DFT results

When Sb substituting for Te (site 2 of 4) in TaW3Se4Te4 (P3m1) (1 in 12) is calculated with optB88-vdW, the average DOS within approximately ±0.4 eV of the Fermi level is 0.400 states/eV per atom.